{"formula": "HfZrO4 (hafnium zirconate)", "sg": "Pc", "case": "(010) face, 15.7 Å film", "xc": "PBEsol", "electron affinity χ [eV]": 3.55}
{"formula": "Cd2ZnSe3", "sg": "I-4m2", "case": "(100) face, 8.5 Å film", "xc": "PBE", "electron affinity χ [eV]": 4.26}
{"formula": "Sb2Se3", "sg": "Pnma", "case": "sheet, 1 layer", "xc": "PBE+rVV10L", "electron affinity χ [eV]": 4.40, "expt.": "Sb2Se3 (Pnma): electron affinity = 4.15 eV"}
{"formula": "SiGeO4", "sg": "Cmmm", "case": "(010) face, 6.2 Å film", "xc": "LAK", "electron affinity χ [eV]": 5.36}